{"formula": "film of cubic Rb₂Se(111) on tetragonal Ba₃SiO₅(110)", "xc": "r2SCAN+rVV10 with HSE06 band edges", "ΔEv (Rb₂Se relative to Ba₃SiO₅) [eV]": 0.37, "ΔEc (Rb₂Se relative to Ba₃SiO₅) [eV]": -1.94}
{"formula": "film of orthorhombic PtO₂(100) on orthorhombic GeSe(100)", "xc": "r2SCAN+rVV10 with HSE06 band edges", "ΔEv (PtO₂ relative to GeSe) [eV]": -1.28, "ΔEc (PtO₂ relative to GeSe) [eV]": -0.49}
{"formula": "film of cubic RuSi(110) on tetragonal ScVO₄(101)", "xc": "r2SCAN+rVV10 with HSE06 band edges", "ΔEv (RuSi relative to ScVO₄) [eV]": 3.71, "ΔEc (RuSi relative to ScVO₄) [eV]": 0.27}
{"formula": "film of orthorhombic Bi₂GeO₅(100) on orthorhombic La₃TaO₇(100)", "xc": "r2SCAN+rVV10 with HSE06 band edges", "ΔEv (Bi₂GeO₅ relative to La₃TaO₇) [eV]": 0.08}
{"formula": "film of cubic CsCl(110) on trigonal BeF₂(10-11)", "xc": "r2SCAN+rVV10 with HSE06 band edges", "ΔEv (CsCl relative to BeF₂) [eV]": 5.31, "ΔEc (CsCl relative to BeF₂) [eV]": 0.83}
{"formula": "film of cubic C(100) on monoclinic Y₂GeO₅(110)", "xc": "r2SCAN+rVV10 with HSE06 band edges", "ΔEv (C relative to Y₂GeO₅) [eV]": 3.34, "ΔEc (C relative to Y₂GeO₅) [eV]": 2.78}
{"formula": "film of trigonal CaI₂(0001) on monoclinic LaNbO₄(010)", "xc": "r2SCAN+rVV10 with HSE06 band edges", "ΔEv (CaI₂ relative to LaNbO₄) [eV]": 0.83, "ΔEc (CaI₂ relative to LaNbO₄) [eV]": -0.15}
{"formula": "film of α-SnWO₄(110) on tetragonal AgTcO₄(101)", "xc": "r2SCAN+rVV10 with HSE06 band edges", "ΔEv (SnWO₄ relative to AgTcO₄) [eV]": 1.68, "ΔEc (SnWO₄ relative to AgTcO₄) [eV]": 0.95}
{"formula": "film of orthorhombic LaOS(201) on chalcopyrite MgGeAs₂(001)", "xc": "r2SCAN+rVV10 with HSE06 band edges", "ΔEv (LaOS relative to MgGeAs₂) [eV]": -0.68, "ΔEc (LaOS relative to MgGeAs₂) [eV]": 0.32}
{"formula": "P-4m2 Ga2AsP(112) [zincblende (110)] on P-4m2 AlGaAs2(112) [zincblende (110)], fit 3", "xc": "r2SCAN+rVV10", "remark": "not checked against measurements", "ΔEv (Ga₂AsP relative to AlGaAs₂) [eV]": 0.07, "ΔEc (Ga₂AsP relative to AlGaAs₂) [eV]": 0.09}
{"formula": "P-4m2 HgCdTe2(001) [zincblende (100)] on P3121 Te(10-10)", "xc": "r2SCAN+rVV10 with HSE06 band edges", "ΔEv (HgCdTe₂ relative to Te) [eV]": -0.13, "ΔEc (HgCdTe₂ relative to Te) [eV]": -0.11}
{"formula": "R-3c Al2O3(11-23) on I-42d CaGeN2(110)", "xc": "r2SCAN+rVV10 with HSE06 band edges", "ΔEv (Al₂O₃ relative to CaGeN₂) [eV]": -2.42, "ΔEc (Al₂O₃ relative to CaGeN₂) [eV]": 1.76}
{"formula": "film of perovskite LaLuO₃(100) on cubic BAs(110)", "xc": "r2SCAN+rVV10 with HSE06 band edges", "ΔEv (LaLuO₃ relative to BAs) [eV]": -3.36, "ΔEc (LaLuO₃ relative to BAs) [eV]": 1.44}
{"formula": "film of cubic GaP(110) on orthorhombic Sb₂S₃(100)", "xc": "r2SCAN+rVV10 with HSE06 band edges", "ΔEv (GaP relative to Sb₂S₃) [eV]": 0.72, "ΔEc (GaP relative to Sb₂S₃) [eV]": 1.15}
{"formula": "Pa-3 PtP2(100) on P4mm BaTiO3(100)", "xc": "r2SCAN+rVV10 with HSE06 band edges", "ΔEv (PtP₂ relative to BaTiO₃) [eV]": 2.44, "ΔEc (PtP₂ relative to BaTiO₃) [eV]": 0.92}
{"formula": "P63/mmc AgAlO2(10-10) on Fd-3m ZnGa2O4(100)", "xc": "r2SCAN+rVV10 with HSE06 band edges", "ΔEv (AgAlO₂ relative to ZnGa₂O₄) [eV]": 1.53, "ΔEc (AgAlO₂ relative to ZnGa₂O₄) [eV]": -0.01}